DFT results

* amorphous InGaZnO4 (a-InGaZnO4), Ga atom (bonded to 4 O at 1.79 to 1.88 Å), defect-free, quenched sample 1: HSE06 on r2SCAN geometries (remark: such values missed their lab check; a learned potential made the glass; the sign means little, as η is near 1) ⁷¹Ga quadrupolar coupling constant C_Q -22.2 MHz
* amorphous multicomponent oxide with In, Ga and Zn cations in a mole ratio of 1:3:2, Ga atom (with a share of the trapped electrons; neighbours O at 1.85, 1.88 and 1.98 Å; nearest metal Ga at 2.40 Å; 5.26 Å from the defect) at interstitial H (charge -1; as a hydroxyl; nearest metals Zn at 2.6 Å, In at 2.6 Å, In at 2.7 Å, Ga at 3.0 Å and Ga at 3.1 Å): HSE06 on r2SCAN geometries (remark: such values missed their lab check; a learned potential made the glass; metals trap two of the electrons, and in HSE06 such forms are almost never as stable as charge +1) ⁷¹Ga quadrupolar coupling constant C_Q -24.4 MHz, quadrupolar asymmetry parameter η_Q 0.78
* amorphous Ga2O3, Ga atom (neighbours O at 1.85, 1.89 and 1.93 Å; H at 1.69 and 1.81 Å; nearest metal Ga at 3.15 Å; 1.57 Å from the defect) at an O vacancy holding two H (charge 0; as two H on metals; the missing O was bonded to 3 Ga; nearest metals Ga at 1.6 Å, Ga at 1.8 Å, Ga at 2.7 Å, Ga at 2.8 Å and Ga at 3.4 Å): LAK on r2SCAN geometries (remark: such values missed their lab check; a learned potential made the glass) ⁷¹Ga quadrupolar coupling constant C_Q -13.7 MHz, quadrupolar asymmetry parameter η_Q 0.28
* non-crystalline In-Ga oxide of metal composition In:Ga = 1:5, Ga atom (bonded to 4 O; 3.69 Å from the defect) at an O vacancy (charge +2; the missing O was bonded to 1 In and 2 Ga; nearest metals Ga at 2.0 Å, In at 2.4 Å, Ga at 2.5 Å, Ga at 3.4 Å and Ga at 3.7 Å): HSE06 on r2SCAN geometries (remark: such values missed their lab check; a learned potential made the glass; the structure isn't a minimum in HSE06; includes a lasting rearrangement of the glass) ⁷¹Ga quadrupolar coupling constant C_Q 24.5 MHz